## LaTiBi₃ (space group Pbcm, #57), (210) facet
r²SCAN+rVV10 results
WF: 4.07 eV

## Cs₅AsS₄Cl₂ (space group Amm2, #38), (110) facet
DFT (r2SCAN) results
surface energy: 0.19 J m-2

## NaInSb (space group P-3m1, #164), (0001) facet
the study of adsorption in HSE06 (starting from r²SCAN's structures) results
remark: at this coverage
HSE06 adsorption energy of H: 0.869 eV
ΔE_ads(H) − ΔE_ads(CO) (HSE06): 0.95 eV

## Mn₄Co₅Zn (space group P4/mmm, #123)
DFT (r2SCAN) results
elastic shear modulus: 105 GPa
Young's modulus: 265 GPa

## Nd₅AgSe₈ (space group I-4, #82)
r²SCAN+rVV10 results
enthalpy of formation: -1.98 eV atom⁻¹

## Cu₂Al₂TeSe₃ (space group C2, #5)
DD-r²SCANH with spin-orbit coupling results
theoretical bandgap energy: 2.21 eV

## Ti24CN15 (space group R3), no spin
DFT (r2SCAN) results
ρ: 5.09 g/cm3
E_coh: 6.36 eV atom⁻¹
density of states at the Fermi level: 0.44 per eV per atom

## Tb4CuS3 (space group R-3m), (01-15) surface
DFT (r2SCAN) results
WF: 2.72 eV

## MgAl₂Ge₂ (space group P-3m1, #164)
DFT (r2SCAN) results
atomic volume: 19.7 Å^3/atom

## AlTa₂O₆ (space group P4₂/mnm, #136)
PBE0 results
theoretical bandgap energy: 2.21 eV

## PbSeO4 (space group P21/c)
r²SCAN+rVV10 results
enthalpy of formation: -1.09 eV atom⁻¹
experiment: formation enthalpy -609.2 kJ/mol (298 K)

## ZrSiO₄ (zirconium silicate) (space group I4₁/amd, #141), (100) facet
DFT (r2SCAN) results
E_ads(H₂O) on a metal or metalloid ion: -1.04 eV
E_ads(NH₃) on a metal or metalloid ion: -1.20 eV
ΔΔE_ads(H₂O − NH₃) at a metal/metalloid ion site: 0.16 eV